Simulation summary

- BaAl2 (Imma): r²SCAN modulus of rigidity 33.1 GPa, Young's modulus E 76.9 GPa, lateral contraction ratio ν 0.16, crystallographic density D_x 3.89 g/cm3, B 36.5 GPa, universal anisotropy 0.70
- SrIrSiO6 (P312): r²SCAN modulus of rigidity 57.4 GPa, Young's modulus E 149 GPa, lateral contraction ratio ν 0.30, crystallographic density D_x 5.85 g/cm3, B 115 GPa, universal anisotropy 1.1
- tetragonal FeNi3 (I4/mmm, no. 139): r²SCAN modulus of rigidity 96.3 GPa, Young's modulus E 250 GPa, lateral contraction ratio ν 0.30, crystallographic density D_x 8.88 g/cm3, B 210 GPa, universal anisotropy 0.81
- tetragonal Ca9Al4 (I4/m, no. 87): r²SCAN modulus of rigidity 14.1 GPa, Young's modulus E 36.4 GPa, lateral contraction ratio ν 0.29, crystallographic density D_x 1.90 g/cm3, B 28.8 GPa, universal anisotropy 1.8